Calculated properties

With HSE, we obtain for a Mn interstitial defect (Mn_i) in diamond-cubic Ge (at the measured lattice, charge +1, spin 2, about C3v symmetry, nucleus: Mn with 10 Ge at 2.46 to 2.89 Å, part of the defect and with the most spin) (remark: transition-metal guests' couplings missed their lab check; the orbital term is left out, and may be large) a smallest-magnitude principal value of the ⁵⁵Mn hyperfine tensor of -94.0 MHz, a principal value of A(⁵⁵Mn) with the second-largest magnitude of -94.0 MHz, an A(⁵⁵Mn) principal value of largest magnitude of -140 MHz and a core-polarization (CP) term of the ⁵⁵Mn isotropic HFCC of -238 MHz.

With HSE, we obtain for the Be–Mn complex (Be_i–Mn_Ga) in wurtzite GaN [P6_3mc] (charge +1, spin 5/2, about Cs symmetry, nucleus: Mn with 4 N at 1.97 to 2.18 Å and 1 Be at 2.28 Å, part of the defect and with the most spin) (remark: transition-metal guests' couplings missed their lab check; the orbital term is left out, and may be large) a smallest-magnitude principal value of the ⁵⁵Mn hyperfine tensor of -52.7 MHz, a principal value of A(⁵⁵Mn) with the second-largest magnitude of -56.5 MHz, an A(⁵⁵Mn) principal value of largest magnitude of -61.1 MHz and a core-polarization (CP) term of the ⁵⁵Mn isotropic HFCC of -221 MHz.